DFT results

## CuNi2P2O8 in P-1, no. 2
r2SCAN+U results
electric field gradient Vzz at Cu: -11.4 ×10²¹ V/m²
ηQ(Cu): 0.06
magnitude of the Cu quadrupole coupling constant: 60.7 MHz
highest pure quadrupole resonance frequency of copper: 30.4 MHz
electric field gradient Vzz at Ni: -3.83 ×10²¹ V/m²
ηQ(Ni): 0.12

## Na3GdBr6 in P21/c
r2SCAN+rVV10 results
electric field gradient Vzz at Gd: -2.23 ×10²¹ V/m²
ηQ(Gd): 0.55
magnitude of the Gd quadrupole coupling constant: 68.6 MHz
highest pure quadrupole resonance frequency of gadolinium: 36.0 MHz

## CaAg2Al3 in P6/mmm
r²SCAN results
electric field gradient Vzz at Al: -0.65 ×10²¹ V/m²
ηQ(Al): 0.10
magnitude of the Al quadrupole coupling constant: 2.31 MHz
highest pure quadrupole resonance frequency of aluminum: 0.693 MHz

## Ag2GeTeO6 in P-31c, no. 163
r²SCAN results
electric field gradient Vzz at Te: 3.35 ×10²¹ V/m²
ηQ(Te): 0.00
electric field gradient Vzz at O: 10.1 ×10²¹ V/m²
ηQ(O): 0.99
magnitude of the O quadrupole coupling constant: 6.26 MHz
highest pure quadrupole resonance frequency of oxygen: 1.66 MHz

## ZrMnSrN3 in P21/m, no. 11
r²SCAN results
electric field gradient Vzz at Sr: -6.80 ×10²¹ V/m²
ηQ(Sr): 0.58
magnitude of the Sr quadrupole coupling constant: 50.1 MHz
highest pure quadrupole resonance frequency of strontium: 8.12 MHz
electric field gradient Vzz at Mn: 6.22 ×10²¹ V/m²
ηQ(Mn): 0.08

## TiCu3O4 in C2/m, no. 12
r2SCAN+U results
electric field gradient Vzz at Ti: -2.94 ×10²¹ V/m²
ηQ(Ti): 0.65
magnitude of the Ti quadrupole coupling constant: 17.5 MHz
highest pure quadrupole resonance frequency of titanium: 3.59 MHz

## Ga3Ni4La2 in Cmce, no. 64
r²SCAN results
electric field gradient Vzz at La: 8.76 ×10²¹ V/m²
ηQ(La): 0.23
magnitude of the La quadrupole coupling constant: 43.6 MHz
highest pure quadrupole resonance frequency of lanthanum: 9.30 MHz

## CoPO4 in Pna21, no. 33
r2SCAN+U results
electric field gradient Vzz at Co: 16.2 ×10²¹ V/m²
ηQ(Co): 0.90
magnitude of the Co quadrupole coupling constant: 165 MHz
highest pure quadrupole resonance frequency of cobalt: 32.2 MHz
electric field gradient Vzz at P: -0.26 ×10²¹ V/m²
ηQ(P): 0.15

## ZnCuZr in Immm, no. 71
r²SCAN results
electric field gradient Vzz at Zr: 4.56 ×10²¹ V/m²
ηQ(Zr): 0.02
magnitude of the Zr quadrupole coupling constant: 19.4 MHz
highest pure quadrupole resonance frequency of zirconium: 5.83 MHz
electric field gradient Vzz at Cu: 4.59 ×10²¹ V/m²
ηQ(Cu): 0.15

## ZnTeF6 in R-3, no. 148
r²SCAN results
electric field gradient Vzz at Zn: -0.57 ×10²¹ V/m²
ηQ(Zn): 0.00
magnitude of the Zn quadrupole coupling constant: 1.67 MHz
highest pure quadrupole resonance frequency of zinc: 0.502 MHz
electric field gradient Vzz at Te: -1.02 ×10²¹ V/m²
ηQ(Te): 0.00

## CeGeOSe2 in P21/m, no. 11
r²SCAN results
electric field gradient Vzz at Ge: -0.93 ×10²¹ V/m²
ηQ(Ge): 0.08
magnitude of the Ge quadrupole coupling constant: 4.39 MHz
highest pure quadrupole resonance frequency of germanium: 0.732 MHz
electric field gradient Vzz at O: 0.75 ×10²¹ V/m²
ηQ(O): 0.22

## Ca2CuNSe in P4/mmm
r²SCAN results
electric field gradient Vzz at Se: -5.85 ×10²¹ V/m²
ηQ(Se): 0.00